First-principles data

r2SCAN+U gives O7Tm2V2 [Fd-3m, No. 227] a ΔEf of -3.26 eV atom⁻¹.
DFT-r2SCAN predicts that Na3Np4O12 [C2/c, No. 15] has a ΔEf of -2.96 eV atom⁻¹.
DFT-r2SCAN gives AgF8Na2Ru [Cmmm, No. 65] a ΔEf of -2.22 eV atom⁻¹.
DFT-r2SCAN gives ZrTiCo2Sb2 [Pm] a ΔEf of -0.70 eV atom⁻¹.
DFT-r2SCAN gives Cu4P3Y [P4/mmm, No. 123] a ΔEf of -0.51 eV atom⁻¹.
DFT-r2SCAN gives Ba2In7Zn [P-4m2, No. 115] a ΔEf of -0.48 eV atom⁻¹.
DFT-r2SCAN gives Ti5Co4Ag [P4/mmm] a ΔEf of -0.29 eV atom⁻¹.
DFT-r2SCAN predicts that CrCoP [P-62m] has a ΔEf of -0.54 eV atom⁻¹.
DFT-r2SCAN predicts that CuScY2 [P4mm, No. 99] has a ΔEf of -0.06 eV atom⁻¹.
r2SCAN+rVV10 gives La4N2Sb3Sr2 [I4/mmm, No. 139] a ΔEf of -1.42 eV atom⁻¹.
DFT-r2SCAN gives AgCs3F7 [P4/mbm, No. 127] a ΔEf of -2.18 eV atom⁻¹.
DFT-r2SCAN gives La3Ni2P4Ru2 [P-3m1, No. 164] a ΔEf of -1.16 eV atom⁻¹.
DFT-r2SCAN gives In4Rb [I4/mmm, No. 139] a ΔEf of -0.24 eV atom⁻¹.
DFT-r2SCAN gives InMgNi4 [F-43m, No. 216] a ΔEf of -0.13 eV atom⁻¹.
DFT-r2SCAN predicts that Bi2MnRhO8 [Cmmm] has a ΔEf of -1.15 eV atom⁻¹.
r2SCAN+U predicts that Li2VF5·H2O [P-1] has a ΔEf of -2.61 eV atom⁻¹.